When Ag2AuIn [P4/mmm] is calculated with GGA-PBEsol, the second-order elastic constant C13 is 95.83 GPa, the second-order elastic constant C33 is 134.8 GPa, the second-order elastic constant C44 is 34.13 GPa and the ν (Hill average) is 0.399. We ran GGA-PBEsol on MoRh [P-6m2, no. 187] and found that its second-order elastic constant C13 is 183.0 GPa, its second-order elastic constant C33 is 544.7 GPa, its second-order elastic constant C44 is 142.9 GPa, its ν (Hill average) is 0.314, its longitudinal sound velocity v_l (polycrystalline) is 6.287 km s⁻¹ and its transverse elastic wave velocity in the polycrystal is 3.273 km s⁻¹. When TiIr2Al [I4/mmm, no. 139] is calculated with HSE, the second-order elastic constant C13 is 174.0 GPa, the second-order elastic constant C33 is 423.1 GPa, the second-order elastic constant C44 is 139.6 GPa, the ν (Hill average) is 0.268, the longitudinal sound velocity v_l (polycrystalline) is 5.769 km s⁻¹ and the transverse elastic wave velocity in the polycrystal is 3.248 km s⁻¹. We ran GGA-PBEsol on Na4H3F [I4/mmm] and found that its second-order elastic constant C13 is 14.61 GPa, its second-order elastic constant C33 is 55.26 GPa, its second-order elastic constant C44 is 23.15 GPa, its ν (Hill average) is 0.193, its longitudinal sound velocity v_l (polycrystalline) is 5.733 km s⁻¹ and its transverse elastic wave velocity in the polycrystal is 3.538 km s⁻¹.